Compound, Symmetry, Functional, Bulk elastic modulus [GPa]
TaPd, "P4/nmm, #129", r²SCAN, 221
Cu4GaSn, Cmcm, r²SCAN, 122
Mn₂Pt₉Al, "P4/mmm, #123", r²SCAN, 233
ScCuZn, Amm2, r²SCAN, 104
SmGa, "Cmcm, #63", r²SCAN, 65
Au₂CuGe, "P4/mmm, #123", r²SCAN, 126
Ti₂Ru, "Cmcm, #63", r²SCAN, 176
LiMo6S8, R-3, r²SCAN, 71
PtZnAl₄, "I4₁/amd, #141", r²SCAN, 108
ordered Sr₀.₅Ca₀.₅Au₂, "Immm, #71", r²SCAN, 63
BaCuF₆, "P1̄, #2", r²SCAN, 46
C₁₈H₃₂Cl₂N₁₂O₄Zn, "P1̄, #2", r2SCAN+rVV10, 13